Computed values

Formula  Space group  Method  Result
Ti2Nb4Ge3C3  C2/c  r2SCAN  (ρλ)_max (worst transport axis) 22.9 ×10⁻¹⁶ Ω m²
LiMnUS4  Imma  r2SCAN  atomic volume 22.0 A^3/atom
VSb  Pmma  r2SCAN+rVV10  average QTAIM atomic volume of V 12.2 Å3; average QTAIM atomic volume of Sb 28.0 Å3
Nb4InC3  P6_3/mmc  r2SCAN  stiffness coefficient c11 428 GPa; stiffness coefficient c12 127 GPa; stiffness coefficient c13 124 GPa; stiffness coefficient c33 362 GPa; stiffness coefficient c44 139 GPa